Computed values

We ran DD-PBE0 on HSE06 geometries on N on O's site in ZrSiO4 (I41/amd) (charge +3, spin 1, about C1 symmetry, nucleus: Si with 4 O at 1.58 to 1.77 Å, 2.41 Å from the atom with the most spin) (remark: this charge is never the stable one; a lower, rearranged state exists; the isotropic part lacks core polarization) and found that its Si-29 contact hyperfine constant is -21.3 MHz and its axial spin-dipolar term b of the ²⁹Si A-tensor (A∥ = a_iso + 2b) is -2.37 MHz.